Simulation summary

tetragonal Al4 Mo1 Ni5 (P4/mmm, No. 123) was studied in MVS, where its density of states within about 0.2 eV of the Fermi level equals 0.594 states/eV per atom.
monoclinic Ge2 Ni1 Pt1 Si2 Zr4 (Cm, No. 8) was studied in HSE06 hybrid DFT, where its density of states within about 0.2 eV of the Fermi level equals 0.358 states/eV per atom.
Within rev-vdW-DF2, hexagonal Fe3 In1 (P6_3/mmc, No. 194) (up-up-down magnetic order) is found to have a density of states within about 0.2 eV of the Fermi level of 1.514 states/eV per atom, a spin polarisation near the Fermi level of 14.97 %, a largest spin moment on one atom of 2.303 μB and an energy relative to the parallel start of 257.6 meV per Fe atom.
cubic Cr3 Si1 (Pm-3n, No. 223) was studied in r2SCAN meta-GGA, where its density of states within about 0.2 eV of the Fermi level equals 0.650 states/eV per atom.
Within DFT (PBEsol), trigonal Au1 Ni2 (P-3m1, No. 164) is found to have a density of states within about 0.2 eV of the Fermi level of 1.504 states/eV per atom, a mean Fermi velocity of 2.288 10⁵ m/s, a spin polarisation near the Fermi level of -75.10 %, a shear modulus (Hill average) of 61.82 GPa, a Young's modulus (Hill average) of 167.8 GPa and an elastic constant C11 of 295.4 GPa.
orthorhombic Ni3 Ti2 (Cmcm, No. 63) (under uniaxial strain of +1% in the [100] direction) was studied in r2SCAN meta-GGA, where its density of states within about 0.2 eV of the Fermi level equals 0.669 states/eV per atom, its energy relative to the unstrained cell equals 0.734 meV/atom and its uniaxial stress, positive in tension equals 2.124 GPa.
Within DFT-LDA, tetragonal As4 Ca1 Ir4 La1 (P4/mmm, No. 123) (+4.5% (001) biaxial strain) (remark: doubtful) is found to have a density of states within about 0.2 eV of the Fermi level of 0.813 states/eV per atom.
Within r²SCAN+D3(BJ), rhombohedral Cl6 Cu2 Mo1 (R-3, No. 148) (+0.75% (0001) biaxial strain) is found to have a density of states within about 0.2 eV of the Fermi level of 0.503 states/eV per atom, a spin polarisation near the Fermi level of 99.95 %, a largest spin moment on one atom of 2.040 μB, an energy relative to the unstrained cell of 0.323 meV/atom and a mean in-plane stress, positive in tension of 0.489 GPa.
monoclinic Ag2 Au1 In4 (C2/m, No. 12) was studied in r2SCAN meta-GGA, where its density of states within about 0.2 eV of the Fermi level equals 0.388 states/eV per atom.
RuFe3Ga4 (P4/mmm) was studied in HSE06 hybrid DFT (remark: doubtful: it relaxed to a cell whose proportions differ from the given one's by over 8%), where its density of states within about 0.2 eV of the Fermi level equals 0.265 states/eV per atom, its spin polarisation near the Fermi level equals -29.93 % and its largest spin moment on one atom equals 2.947 μB.
rhombohedral Fe1 S6 Ti3 (R-3, No. 148) was studied in PBEsol+SOC, where its density of states within about 0.2 eV of the Fermi level equals 0.497 states/eV per atom.
SrPd2In (R-3m) was studied in DFT (PBEsol), where its density of states within about 0.2 eV of the Fermi level equals 0.492 states/eV per atom and its energy relative to the P63/mmc structure equals 4.33 meV/atom.
orthorhombic Co1 Fe1 Ni1 Pt1 (Pmmm, No. 47) (+0.5% (001) biaxial strain) was studied in r2SCAN meta-GGA, where its density of states within about 0.2 eV of the Fermi level equals 0.504 states/eV per atom, its spin polarisation near the Fermi level equals -43.32 % and its largest spin moment on one atom equals 3.138 μB.
A sheet of S4 Se1 Ta3 Te1 was studied in DFT (PBEsol) (remark: doubtful), where its density of states within about 0.2 eV of the Fermi level equals 0.545 states/eV per atom.
tetragonal Ni2 Ru1 W5 (P-4m2, No. 115) was studied in r²SCAN+rVV10, where its density of states within about 0.2 eV of the Fermi level equals 0.778 states/eV per atom.
Within HSE06 hybrid DFT, ScAg5 (C2/m) (-1% biaxial strain in the (010) plane) is found to have a density of states within about 0.2 eV of the Fermi level of 0.387 states/eV per atom, an energy relative to the unstrained cell of 0.746 meV/atom and a mean in-plane stress, positive in tension of -0.555 GPa.